First-principles data

tetragonal Ta3Nb3CN5 [No. 99] by GGA-PBEsol → density of states within about 0.4 eV of the Fermi level 0.398 states/eV per atom
orthorhombic AgCu2Sn [No. 40], (100) slab, 4.4 Å thick layer by GGA-PBE → surface energy 0.74 J/m²
MgO, (110) slab, 7.4 Å thick layer by r²SCAN → electron affinity 2.32 eV [expt.: MgO (Fm-3m): electron affinity 1 eV]
monoclinic NbWGeSi3 [No. 6], point defect Sb_Si (next to 4 Ge, 3 Nb, 1 Si and 2 W), site fraction 1/12 by r²SCAN → density of states within about 0.4 eV of the Fermi level 0.253 states/eV per atom